Computed values

Task: estimate the PBEsol result for the (001) facet of La$_2$O$_5$Sr$_2$ (Cmce) (slab thickness = 10.2 Å).
Answer: surface energy 1.34 J m⁻²